Simulation summary

formula  symmetry  system  theory  calculated energy band gap [eV]
SnTe$_{2}$  Pa$\bar{3}$  +3% (111) biaxial strain, out-of-plane dimension fixed  BLYP  0.00
TaIr$_{3}$Al$_{2}$  P4/mmm  -  DFT (r2SCAN)  0.00